Calculations on a Zn atom (bonded to 4 O; 3.52 Å from the defect) at interstitial H (charge -1; as H on metal; nearest metals Ga at 1.6 Å, In at 2.1 Å, Zn at 2.6 Å, Zn at 3.2 Å and Zn at 3.3 Å) in amorphous InGaZnO4 generated with a cooling rate of 3 K/ps with r2SCAN (remark: not checked against measurements; a learned potential made the glass; usually not the lowest form at this charge; includes a lasting rearrangement of the glass; without the cell's charged background, about 0.2 eV higher per unit of positive charge; with the core hole its sign may differ) yield an initial-state chemical shift of the Zn 1s binding energy from its mean in the defect-free film of 0.11 eV and an initial-state ΔBE(Zn 1s) vs. the same atom without the defect of 0.13 eV.